Q: What does r2SCAN meta-GGA give for Sr6N3H2Cl in P-3m1?
A: The shortest Sr–N bond length is 2.59 angstrom, the shortest Sr–H bond length is 2.85 angstrom and the shortest Sr–Cl bond length is 3.12 angstrom.